Crystal  Space group  System  Functional  Remark  Result
monoclinic C22F14 (perfluoropentacene)  No. 12  -  r2SCAN+D3(BJ)  -  formation energy -0.63 eV/atom
monoclinic BiIn2Sb  No. 11  -0.75% biaxial strain parallel to (100)  GGA-PBEsol  -  mean in-plane stress σ_∥ (positive = tensile) -0.323 GPa
C2As2O6S2  C2/c  at 6 GPa  r2SCAN+D4+SOC  doubtful  average electron effective mass 2.48 m0
rhombohedral CuRhMg2O6  No. 146  -  GGA-PBEsol  -  average volume per atom 9.9 Å^3/atom
orthorhombic Ti6TeS  No. 38  67% unlike-species pairs, Amm2 ordering  PET-OMat-S (machine-learned potential)  -  formation energy -0.55 eV/atom
monoclinic Ni6Pt2Fe6CoMn  No. 8  -  HSE  -  DOS near E_F (about ±0.4 eV) 0.347 states/eV per atom; spin polarization P close to the Fermi level -44.23 %; maximum local spin moment 3.876 μB
tetragonal In4AsPSb2  No. 82  -  SG4  -  average volume per atom 30.3 Å^3/atom
hexagonal Y2N  No. 186  -  OFR2  doubtful: it includes the strain energy of another functional's geometry  formation energy -1.25 eV/atom